Formula	Space group	Case	Method	Remark	Result	experiment
the reaction CHCHO* → C2H2* + O* on Ni(111)	-	-	optB88-vdW//rev-vdW-DF2	not checked against measurements	reaction energy (each species adsorbed separately) -0.66 eV	-
C<sub>2</sub>H<sub>4</sub> on fluorinated alpha-Al<sub>2</sub>O<sub>3</sub>(0001) with 15.3 bridge-bonded F per nm²	-	coverage 0.73 per nm², intact	r2SCAN+rVV10	-	deformation energy of the surface 0.00 eV; deformation energy of the adsorbate 0.00 eV; interaction energy of the deformed adsorbate and surface -0.18 eV; nonlocal dispersion term of the adsorption energy -0.12 eV; zero-point energy change on adsorption 0.02 eV; highest harmonic wavenumber of the adsorbate 3221 cm-1	-
TaN	P-6m2, No. 187	-	r2SCAN+rVV10 on rescaled r2SCAN geometries	-	formation energy -1.39 eV/atom	TaN (phase not stated): formation enthalpy = -58.2 kcal/mol (298 K)
the gas-phase dissociative ionization e⁻ + Ir(MeCp)(C4H6) → Ir(MeCp)⁺ + 1,3-C4H6 + 2 e⁻	-	ligand: butadiene	ωB97M-V//ωB97X-D3(BJ)	not checked against measurements	thermochemical threshold energy at 0 K 10.90 eV	-